## delta-LaB3O6
r2SCAN results
formation energy: -3.0 eV/atom

## Cmcm TiSi2(010) on P63/mcm Zr5Si3(10-10)
r2SCAN+rVV10 results
work of separation per unit area: 4.13 J/m^2
shortest film–substrate distance: 2.61 Å
Φ(TiSi2) − Φ(Zr5Si3): 1.59 eV

## ScCl3(0001)/SnSe2(0001) heterojunction
r2SCAN+rVV10 with HSE06 band edges results
ΔEv (ScCl3 relative to SnSe2): -2.54 eV
ΔEc (ScCl3 relative to SnSe2): 1.35 eV

## 1L-MoSe2 contacted by NbC(100)
r2SCAN+rVV10 results
unrelaxed work of adhesion: 0.591 J/m^2
vertical distance between the monolayer and the surface: 3.11 Å
contact work function: 3.73 eV
vacuum-level shift ΔE_vac upon sheet adsorption: 0.398 eV

## InGa2N3 (indium gallium nitride) (Cm), (3 1 3)-oriented surface
r2SCAN+rVV10 results
surface energy per unit area: 1.8 J/m^2

## SnSe2(0001) on MgTe2(110)
r2SCAN+rVV10 results
work of separation per unit area: 0.261 J/m^2
shortest film–substrate distance: 2.81 Å
interface dipole Δ: 0.441 eV

## LaCd(100) on WO3(001)
r2SCAN+rVV10 results
shortest film–substrate distance: 2.46 Å
interface dipole Δ: -2.92 eV

## MoO3(100) on SrNb6O16(010)
r2SCAN+rVV10 results
work of separation per unit area: 0.343 J/m^2
shortest film–substrate distance: 2.36 Å
interface dipole Δ: -0.680 eV

## film of Pd(110) on YScO3(100)
r2SCAN+rVV10 with HSE06 band edges results
remark: this method failed a lab check: a barrier's change between two metals on one substrate
Schottky barrier Φn: 3.26 eV
Schottky barrier Φp: 3.05 eV

## CaLaI5 (calcium lanthanum iodide) (Cmcm)
r2SCAN+rVV10 results
DFT (r2SCAN+rVV10) work of adhesion to the silver (001) surface: 0.38 J/m^2
interfacial energy γ with the silver (001) surface calculated using r2SCAN+rVV10: 0.99 J/m^2
wetting ratio Wad/2γ with Ag(001) (r²SCAN+rVV10): 0.15

## La2O2Te(101) on CaSO4(001), coincidence cell 2
r2SCAN+rVV10 results
work of separation per unit area: 0.409 J/m^2
shortest film–substrate distance: 2.25 Å
interface dipole Δ: -1.09 eV

## amorphous SiO2/HfO2 interface modified by an oxide layer of 50 at.% Al and 50 at.% Ga on a cation basis
r2SCAN results
remark: a learned potential made the glass
ΔVth: 0.173 V
increase in total thickness (Δd): 2.04 Å
energy relative to the crystalline oxide, normalised per cation: 0.372 eV

## Cd0.25Mg0.75S0.9375Se0.0625/GaAs on Ge(110)
HSE06 + SOC results
ΔEv (Cd0.25Mg0.75S0.9375Se0.0625 relative to GaAs): -2.12 eV
calculated band gap Eg of Cd0.25Mg0.75S0.9375Se0.0625: 3.61 eV
calculated band gap Eg of GaAs: 1.31 eV

## film of HfIr3(100) on Sr3Sn2O7(100)
r2SCAN+rVV10 with HSE06 band edges results
remark: this method failed a lab check: a barrier's change between two metals on one substrate
Schottky barrier Φn: 0.0434 eV
Schottky barrier Φp: 4.09 eV

## Pbca HfO2(010) on P-1 Ca2V2O7(101)
r2SCAN+rVV10 results
work of separation per unit area: 1.27 J/m^2
shortest film–substrate distance: 1.79 Å
interface dipole Δ: -0.0504 eV

## InAs(110)/CuGaTe2(110) heterojunction
r2SCAN+rVV10 with HSE06 band edges results
ΔEv (InAs relative to CuGaTe2): -0.177 eV
ΔEc (InAs relative to CuGaTe2): -1.09 eV

## TiS3 (P21/m)
r2SCAN+rVV10 results
magnetization M: 0.0 Bohr magnetons per atom

## ScTe3 (scandium telluride) (P21/m)
r2SCAN+rVV10 results
bulk modulus K: 28 GPa

## intermetallic Rh2Ir3 (I4/mmm)
r2SCAN results
shear modulus: 206 GPa
Young's modulus E: 514 GPa

## monolayer WS2 stacked on monolayer HgI2
r2SCAN+rVV10 with HSE06 band edges results
remark: this method failed a lab check: barrier for holes
ΔEv (HgI2 relative to WS2): -0.594 eV

## Au(111) on Al4C3(0001)
r2SCAN+rVV10 results
shortest film–substrate distance: 2.51 Å
interface dipole Δ: 1.37 eV

## LuS(100) on YOF(0001)
r2SCAN+rVV10 results
remark: this method failed a lab check: work of separation
work of separation per unit area: 0.542 J/m^2

## NbAs2(20-1) on TaAs2(20-1)
r2SCAN+rVV10 results
work of separation per unit area: 2.74 J/m^2
shortest film–substrate distance: 2.43 Å
Φ(NbAs2) − Φ(TaAs2): -0.0743 eV

## Rh(001) on Li3PO4(110) (lithiophosphate structure)
r2SCAN+rVV10 with HSE06 band edges results
Schottky barrier Φn: 4.81 eV